Simulation summary

Q: What does GGA-PBEsol give for trigonal ordered SrAl0.75In0.25Sn (space group P3m1, No. 156)?
A: The formation energy is -0.5 eV per atom.

Q: What does r²SCAN give for the (100) surface of ZrTi2N3 (space group C2/m) (19.6 Å film)?
A: The mean distance to the nearest neighbour is 2.110 Å, the distance between the film's outermost nuclei is 17.53 Å and the shortest distance between two atoms is 1.982 Å.

Task: estimate the GGA-PBE result for a (010)-oriented surface of monoclinic ordered GeS0.5Te0.5 (space group Cm, No. 8) (6.0 Å slab).
Answer: mean distance to the nearest neighbour 2.508 Å, distance between the film's outermost nuclei 4.191 Å and shortest distance between two atoms 2.226 Å

Task: estimate the GGA-PBEsol result for a (100)-oriented surface of monoclinic ordered Zr0.5Ti0.5O2 (space group C2/m, No. 12) (12.2 Å slab).
Answer: electron affinity 3.8 eV